{"compound": "amorphous In-Ga-O with In:Ga = 1:2", "system": "Ga atom (bonded to 4 O; 2.75 Å from the defect) at interstitial H (charge +1; as a hydroxyl; nearest metals Ga at 2.6 Å, Ga at 2.6 Å, Ga at 2.7 Å, Ga at 3.1 Å and In at 3.3 Å)", "method": "HSE06 on r²SCAN geometries", "remark": "such values missed their lab check; a learned potential made the glass; includes a lasting rearrangement of the glass; the sign means little, as η is near 1", "quadrupole coupling C_Q of ⁷¹Ga [MHz]": -20.7}